DFT-PBEsol gives Se<sub>C</sub> in CN in Pnnm (6.25% Se-doped) a calculated largest spacing between adjacent energy levels near the Fermi level of 1.279 eV and a calculated electronic gap between occupied and empty levels of 1.279 eV. DFT-HSE06 predicts that As substituting for Te (4-fold site) in Cd3Hg3Se2Te4 in P1 (1 in 8) has a calculated largest spacing between adjacent energy levels near the Fermi level of 0.760 eV and a calculated electronic gap between occupied and empty levels of 0.000 eV. sX-LDA gives neutral Mg<sub>Zn</sub> (site 3 of 3) in ordered Mg<sub>0.2</sub>Hg<sub>0.2</sub>Zn<sub>0.6</sub>Te in Cm (30 atoms per supercell) a calculated largest spacing between adjacent energy levels near the Fermi level of 1.201 eV and a calculated electronic gap between occupied and empty levels of 1.201 eV. SG4 predicts that Se<sub>S</sub> (next to 4 Bi) in cesium copper bismuth sulfide CsCuBi<sub>2</sub>S<sub>4</sub> in P2<sub>1</sub>/m (on 1 of 16 sublattice sites) (remark: doubtful: the cells may differ in a second way, such as a distortion that only some of them made, so their differences needn't come from the stated change) has a calculated largest spacing between adjacent energy levels near the Fermi level of 0.415 eV and a calculated electronic gap between occupied and empty levels of 0.415 eV. DFT-HSE06 predicts that Cd<sub>Si</sub> (site 3 of 4) in 8H-SiC (3.12% Cd-doped) has a calculated largest spacing between adjacent energy levels near the Fermi level of 0.946 eV and a calculated electronic gap between occupied and empty levels of 0.000 eV. Experiment gives undoped SiC (8H, P63mc) a band gap of 2.86 eV (indirect, exciton gap). DFT-HSE06 gives a neutral F interstitial in BaLa2S4 in Cmcm (28-atom cell) a calculated largest spacing between adjacent energy levels near the Fermi level of 2.205 eV, a calculated electronic gap between occupied and empty levels of 0.000 eV, a M<sub>tot</sub> per cell of 1 μ_B and a maximum site-projected spin moment of 0.184 μ_B. OFR2 gives Sb<sub>Te</sub> (3-fold site) in AgTe<sub>3</sub>I in Pmna (on 1 of 24 sublattice sites) a calculated largest spacing between adjacent energy levels near the Fermi level of 0.797 eV and a calculated electronic gap between occupied and empty levels of 0.000 eV. DFT-HSE06 gives a neutral native sodium interstitial (Na$_{i}$) in Cs$_2$NaAsBr$_6$ in No. 225 (30-atom supercell) a calculated largest spacing between adjacent energy levels near the Fermi level of 2.914 eV and a calculated electronic gap between occupied and empty levels of 0.000 eV. HSEsol gives Ir<sub>Cu</sub> in delafossite AlCuO<sub>2</sub> in R-3m (on 1 of 16 sublattice sites) a calculated largest spacing between adjacent energy levels near the Fermi level of 1.750 eV, a M<sub>tot</sub> per cell of 2 μ_B and a maximum site-projected spin moment of 1.536 μ_B. DFT-HSE06 predicts that neutral V<sub>Sb</sub> (site 1 of 2) in barium antimonide BaSb in P-62m (36 atoms per supercell) has a calculated largest spacing between adjacent energy levels near the Fermi level of 0.839 eV and a calculated electronic gap between occupied and empty levels of 0.000 eV. DD-RSH-CAM gives ordered Mg<sub>0.5</sub>Cd<sub>0.5</sub>S<sub>0.75</sub>Se<sub>0.25</sub> in Cmmm a calculated largest spacing between adjacent energy levels near the Fermi level of 1.398 eV and a calculated electronic gap between occupied and empty levels of 1.398 eV. DFT-HSE06 predicts that TiGe<sub>3</sub>O<sub>8</sub> in P2/m has a calculated largest spacing between adjacent energy levels near the Fermi level of 3.099 eV and a calculated electronic gap between occupied and empty levels of 3.099 eV.